DFT results

With HSE06-D3(BJ)//r²SCAN+rVV10, we obtain for the etch reaction CuCl2(s) + 2 Htfac(g) → Cu(tfac)2(g) + 2 HCl(g) (tfac = trifluoroacetylacetonate) of CuCl2 bulk in C2/m (remark: only r2SCAN+rVV10 has a lab check's verdict) an energy of the overall reaction per atom removed of 1.67 eV.
Calculations on the 14 O atoms (those within 4 Å of the defect) at an O vacancy (charge 0; the missing O was bonded to 2 In, 1 Ga and 1 Zn; nearest metals In at 1.7 Å, Ga at 1.8 Å, Zn at 2.2 Å, In at 2.4 Å and In at 3.4 Å) in amorphous In-Ga-Zn oxide (In:Ga:Zn = 3:2:1) with DFT (r2SCAN) (remark: not checked against measurements; a learned potential made the glass) yield a mean initial-state chemical shift in O 1s binding energy with respect to the same sites in the defect-free host of 0.10 eV.
Calculations on one Ni adatom on adsorbate-free wurtzite ZnO(10-10) with transition-state theory on HSE06//r²SCAN+rVV10 with r²SCAN+rVV10's prefactor (remark: the same calculation in r2SCAN+rVV10 missed its lab check on barriers; the adatom is metastable, as it's lower once it enters or rearranges the surface) yield a Γ_hop per path in the easiest direction at 25 °C of 7.8e+08 s⁻¹, a Γ_hop per path in the easiest direction at 100 °C of 4.4e+09 s⁻¹, a Γ_hop per path in the easiest direction at 250 °C of 3.1e+10 s⁻¹ and a Γ_hop per path in the easiest direction at 400 °C of 9.3e+10 s⁻¹.
With hybrid DFT (HSE06), we obtain for Bi on Si's site next to C on Si's site in diamond cubic Si in Fd-3m (net spin 0 μB at charge +1 and 1 μB at charge 0) (remark: such energies were too low in their lab check) an Eem for electron capture at q = +1 (vertical, if radiative) of 0.18 eV, a vertical photoionization energy for electron emission from charge state 0 of 0.69 eV, a vertical photoluminescence energy for hole capture at charge 0 of 0.45 eV and a vertical hole photoionization energy of the defect in charge state +1 of 0.96 eV.
Calculations on Sc on Si's site at the C core of the basal 30° Shockley partial in SiC in P63mc (4H polytype, Burgers vector 1/3⟨1-100⟩, line along ⟨11-20⟩, glide plane (0001), core structure: glide set, with its core atoms paired along the line, one defect per 12.3 Å of line) with DFT (r2SCAN) yield a nearest-neighbor distance of Sc in bulk, q = -1 of 2.11 Å and a Lowdin charge of Sc, bulk defect in charge state -1 of 1.06 e.
Calculations on those unreacted O-H bonds that were held in place (16 per cell) around the step O-SiMe3* + AlMe3 → O-AlMe2* + SiMe4 (earlier: SiMe3(NMe2) binds at O-H and loses NMe2 as HNMe2) on hydroxyl-terminated α-Al2O3(0001) (15.3 μ-OH/nm²) (1.4 nm² supercell) with finite-field PBEsol (remark: not checked against measurements; the product may have lower forms; each bond is taken as a local mode) yield a total IR intensity of their stretching modes after the reaction step (electric field normal to the surface) of 81 km/mol.
Calculations on SiI3OCH3 on the Si-terminated (10-12) surface of NbSi2 precovered with 11.7 O/nm² (1.53 nm² surface supercell) with rev-vdW-DF2 (remark: the surface itself rearranges; the layer has a lower arrangement that the search missed; may include a further rebuilding of the surface) yield a C–H bond distance in the adsorbate of 1.10 Å, a C–O bond distance in the adsorbate of 1.45 Å, an O–Si bond distance in the adsorbate of 1.63 Å and a longest intra-adsorbate Si-I bond length of 2.49 Å.
Calculations on the ligand transfer Cl* + CF3COOH → CF3COO* + HCl, which hands CF3COO to a top Hf atom (originally bonded to 4 O and 3 Cl) on chlorinated monoclinic HfO2(-111), with 9.2 Cl per nm² (1.31 nm² cell) with transition-state theory on RPBE//r²SCAN+rVV10 (remark: r2SCAN+rVV10 missed its lab check on barriers; a lower path may exist; includes the strain of a crowded layer) yield a log10 of the reaction rate per free site (s⁻¹) from the gas at 1 Torr and 150 °C of -18.1, a log10 of the reaction rate per free site (s⁻¹) from the gas at 1 Torr and 250 °C of -14.6 and a log10 of the reaction rate per free site (s⁻¹) from the gas at 1 Torr and 350 °C of -12.3.
Calculations on the band of the antisymmetric C-H stretch of CH3 bonded to Mo (one mode per cell) at the reacting site after the step O-MoCl4* + AlMe3 → O-MoMeCl3* + AlMe2Cl (earlier: MoCl5 binds at O-H and loses Cl as HCl) on α-cristobalite SiO2(101) with 4.9 single silanols per nm² (1.6 nm² cell) with DFT (PBEsol) (remark: the product may have lower forms) yield a mean bond distance of the stretching bonds of 1.100 Å.
Calculations on HfCpCl3 adsorbed on Hf/N-terminated HfN(100) with detailed balance with unit sticking on RPBE//rev-vdW-DF2 (remark: the same calculation in rev-vdW-DF2 missed its lab check on binding energies) yield a log10 of the desorption rate constant in s⁻¹ at 200 °C of 4.5, a log10 of the desorption rate constant in s⁻¹ at 300 °C of 7.0 and a log10 of the desorption rate constant in s⁻¹ at 400 °C of 8.8.
With DFT (r2SCAN), we obtain for a Rh-for-Ge substitution in rutile GeO2 in P4_2/mnm (lowest-energy configuration for each charge state) (remark: not checked against measurements) a charge-state -1 relaxation volume, Fermi level pinned to the valence band edge of 5.6 Å³, a defect relaxation volume in charge state -1 at EF = E_CBM of -2.6 Å³, a linear strain dependence of the formation energy under in-plane biaxial tension on (001), defect charge -1, Fermi level pinned at the valence band edge of -70 meV/% and a ∂E_form/∂ε for [100] uniaxial loading with free lateral relaxation, tensile strain positive, charge -1, Fermi energy at the VBM of -19 meV/%.
Calculations on an O atom (bonded to 4 Zn; 3.41 Å from the defect) at interstitial H (charge +1; as a hydroxyl; nearest metals Zn at 2.4 Å, Zn at 2.4 Å, Zn at 2.6 Å, Zn at 2.6 Å and In at 2.7 Å) in amorphous In-Zn oxide (In:Zn = 1:5) with DFT (r2SCAN) (remark: not checked against measurements; a learned potential made the glass; without the cell's charged background, about 0.2 eV higher per unit of positive charge; with the core hole its sign may differ) yield an initial-state oxygen 1s core-electron binding energy minus its mean value in the film without defects of 0.13 eV and an initial-state chemical shift of the O 1s XPS binding energy from the same atom's defect-free value of 0.10 eV.
With DFT (LDA), we obtain for a rutile-based superlattice of TiO2 and ZrO2 layered parallel to the (101) plane (3 cation planes alternating with 1, zero external stress, symmetry P21/c, a, b, c directions of undistorted rutile) (remark: the same calculation in PBEsol on the r2SCAN+rVV10 structure missed its lab check; the rutile cell can't hold a distortion that may lower it) an optical dielectric constant along the a axis of 6.61, a bb component of the electronic dielectric tensor of 6.75 and a high-frequency dielectric constant along c of 7.68.
Calculations on the reaction Ti(CH3)Cp2* → Ti(CH3)(Cp)* + (Cp)* on Si/Ti-terminated Ti5Si3(0001) with harmonic transition-state theory on RPBE//rev-vdW-DF2 (remark: the program warned about an electronic state; an adsorbate's ring lies on the surface, and has nearly left its metal; an earlier saddle may be higher) yield a log10 of the forward rate coefficient in s⁻¹ at 200 °C of 7.2, a log10 of the forward rate coefficient in s⁻¹ at 300 °C of 8.2 and a log10 of the forward rate coefficient in s⁻¹ at 400 °C of 8.9.
With ωB97M-V/SMD//B3LYP-D4, we obtain for the fourth transition state in the aqueous cleavage of the Si-N bond of Si(NH2)2(OH)-NHSiH3 (a cluster model of silicon nitride) by water (4 further explicit waters, in pure water, associative path; at this point: H transfer) a WBI of the Si–N bond to the leaving group of 0.39, an intrinsic atomic orbital partial charge on the central silicon atom of 1.78 e and an IAO partial charge of the leaving nitrogen atom of -0.94 e.
With DFT (r2SCAN), we obtain for near-interface C_O plus H in an a-HfO2/a-InGa3Zn2O8 stack (within non-crystalline HfO2, 0.1 Å from interface no. 1) (remark: one site in one model; one charge is only metastable; the glass itself may hold the carrier; the same calculation in HSE06 missed its lab check) a Fermi level above the amorphous InGa3Zn2O8 VBM at which charge states 0 and -1 have equal formation energy of 2.12 eV.
Calculations on an O atom (bonded to 1 In, 1 Ga and 2 Zn; 2.88 Å from the defect) at an O vacancy holding one H (charge -1; as H on metal; the missing O was bonded to 1 In, 1 Ga and 1 Zn; nearest metals Zn at 2.2 Å, Ga at 2.2 Å, In at 2.5 Å, Ga at 2.8 Å and Zn at 3.1 Å) in non-crystalline In–Ga–Zn oxide with [In]:[Ga]:[Zn] = 1:4:1 with HSE06 on r²SCAN geometries (remark: such values missed their lab check; a learned potential made the glass; it may ionize in a larger cell; metals trap two of the electrons, and in HSE06 such forms are almost never as stable as charge +1) yield a ¹⁷O NMR quadrupolar coupling parameter C_Q of 2.18 MHz.
Calculations on the N vacancy next to a Ge-for-Al substitution in wurtzite AlN (charge +1, spin 1/2, about Cs symmetry, nucleus: N with 3 Al at 1.90 to 1.92 Å and 1 Ge at 1.93 Å, 1.93 Å from the atom with the most spin, mean of 2 alike) with hybrid DFT (HSE06) yield a ¹⁴N isotropic hyperfine coupling constant of 14.4 MHz, a ¹⁴N dipolar HFCC A_dip (A∥ = A_iso + 2A_dip) of 2.55 MHz, a CQ(¹⁴N) of 1.79 MHz, a η_EFG of 0.04, a site spin magnetisation (Voronoi-cell integration) of 0.049 electrons and an integrated s spin density inside the atomic PAW sphere of 0.005 electrons.
Calculations on gaseous BMe3(SMe2)⁺ (doublet, cation of: (dimethyl sulfide)trimethylboron) with ωB97X-D3(BJ) yield a largest C–B–S bond angle of 116 °.
With harmonic transition-state theory on optB88-vdW//rev-vdW-DF2, we obtain for the reaction MoO2(acac)2* + O* → MoO2(acac)* + CH3C(O)2CHC(CH3)O* on Mo(111) (acac: acetylacetonate) (remark: the same calculation in rev-vdW-DF2 missed its lab check on barriers; the saddle is only one stage's, and another may be higher; the barrier may be too low, as DFT didn't follow the whole path; DFT didn't follow the whole path) a lg(kf/s⁻¹) at 200 °C, site-normalised, unit coverages of -1.6, a lg(kf/s⁻¹) at 300 °C, site-normalised, unit coverages of 0.9 and a lg(kf/s⁻¹) at 400 °C, site-normalised, unit coverages of 2.6.
Calculations on Y-doped layered hexagonal ZnO with charge-compensating cation vacancies (Y on 12.5%, vacancies on 6.25% of cation sites), layers held flat (σ = 0, single SQS configuration, Zn39Y6O48) with r²SCAN+rVV10 (remark: not checked against measurements) yield a relative energy (wurtzite phase = 0) of 112.1 meV per formula unit.
With harmonic transition-state theory on rev-vdW-DF2, we obtain for the reaction Al(N(CH3)2)* + H* → Al* + HN(CH3)2* on Al/Cu-terminated θ-CuAl2(101) (remark: this method missed its lab check on barriers; the saddle is only one stage's, and another may be higher; DFT didn't follow the whole path) a lg(kf/s⁻¹) at 200 °C, site-normalised, unit coverages of 0.2, a lg(kf/s⁻¹) at 300 °C, site-normalised, unit coverages of 2.7, a lg(kf/s⁻¹) at 400 °C, site-normalised, unit coverages of 4.4 and a base-10 logarithm of the per-site reverse rate constant in s⁻¹ at 300 °C and unit coverages of 4.9.
With r²SCAN with a full core hole, we obtain for an O atom (neighbours Ga at 1.85 Å (which has 5 O), Ga at 2.02 Å (5 O), In at 2.19 Å (6 O), In at 2.31 Å (6 O)) in amorphous In-Ga-O with In:Ga = 1:1 (melt-quench model no. 8, without defects, 1 eV smearing, energy calibration from the experimental ZnO peak position) (remark: such values missed their lab check; a learned potential made the glass) a photon energy at which the O K-edge absorption cross section first reaches 0.25 Mb of 532.77 eV, an E_centroid (O K-edge XAS, 528–548 eV) of 538.57 eV and an O K-edge absorption peak energy (single peak) of 534.4 eV.
With ωB97M-V/SMD//B3LYP-D4 with no outer waters, we obtain for the aqueous conversion of [Zn(C2H2N3)(C2H3N3)(H2O)4]⁺ (octahedral, singlet, ligand bound by 2 ring N, protonated at ring N) to [Zn(C2H2N3)(C2H3N3)(H2O)3]⁺ (trigonal bipyramidal, singlet, ligand bound by 2 ring N, protonated at ring N) (balanced by liquid water; ligand, in any protonation state: 1,2,4-triazole) (remark: not checked against measurements) a ΔG°(25 °C) of -4.0 kJ mol⁻¹.